Computed values

| crystal | symmetry | functional | ⟨V_Bader⟩(La) [Å3] | ⟨V_Bader⟩(Ni) [Å3] | ⟨V_Bader⟩(Sb) [Å3] |
|---|---|---|---|---|---|
| La4Ni3Sb8 | #115 | r2SCAN+rVV10 | 22.7 | 14.7 | 31.3 |